Computed values

Formula	Space group	Case	Functional	E_form [eV atom⁻¹]	measured
Mn4B3C	Pm	-	DFT (PBE)	-0.3	-
Ni2CoF6	P42/mnm	-	DFT (r2SCAN)	-2.3	-
Na2WTcO6	P2/c	-	r2SCAN+U	-2.1	-
LiV2O5	Pnma	-	r2SCAN+U	-2.4	-
La4Ga9Ge	Amm2	-	DFT (r2SCAN)	-0.8	-
NaCoCl3	Cc	-	DFT (PBE)	-1.1	-
LiAg3Te2	P-1	-	r2SCAN+rVV10	-0.3	-
CsKRuO4	C2	-	DFT (r2SCAN)	-1.5	-
Ba2ZrReO6	P-6m2	-	DFT (r2SCAN)	-2.9	-
Hf2VO6	Fdd2	-	DFT (PBE)	-3.0	-
NaFeO2	I-42d	-	r2SCAN+U+rVV10	-1.8	Na2Fe2O4 (phase not stated): formation enthalpy = -1330.5 kJ/mol (298 K)
Sr2Ca3N6	C2/m	-	DFT (r2SCAN)	-0.7	-
V4Co2Ni3Si3	Amm2	-	DFT (r2SCAN)	-0.5	-
Na2SiO3	Cmc21	-	DFT (PBE)	-2.3	formation enthalpy = -1554.9 kJ/mol, or -2.6859 eV/atom (298 K)
La3FeO	Pm-3m	-	DFT (r2SCAN)	-1.0	-
MnF	Cmcm	-	r2SCAN+U	-1.8	-
Ti3CoAl8	C2/m	-	DFT (PBE)	-0.4	-
ScMnBe4	Cmmm	-	DFT (r2SCAN)	-0.1	-
cubic perovskite BaRuO3	Pm-3m	no spin	DFT (r2SCAN)	-2.0	-
ScBe2CN	C2/m	-	DFT (r2SCAN)	-1.0	-
Ba3Al4Si2	P-62m	-	DFT (r2SCAN)	-0.4	-
Mn3Co2Si3	Pn-3m	-	DFT (PBE)	-0.4	-
KBrO4	I41/a	-	DFT (r2SCAN)	-0.4	KBrO4 (Pnma): formation enthalpy = -68.8 kcal/mol (298 K)
NaCl-type LaN	-	-	BEEF-vdW	-1.3	formation enthalpy = -303 kJ/mol (298 K)
Li2Ba3Cd2S6	R-3m	-	r2SCAN+rVV10	-1.7	-
Rb3SbSe4	I-43m	-	r2SCAN+rVV10	-1.0	-
NdFeNi3B	P6/mmm	-	DFT (r2SCAN)	-0.3	-
CaS2	P63/mmc	-	HSE06+D3	-1.4	-
CsCu3I4	P2	-	r2SCAN+rVV10	-0.6	-
SnIrS	Pca21	-	r2SCAN+rVV10	-0.4	-
CaMn2TiO6	R3	-	DFT (PBE)	-2.3	-
TiAs	P63/mmc	-	DFT (r2SCAN)	-1.1	-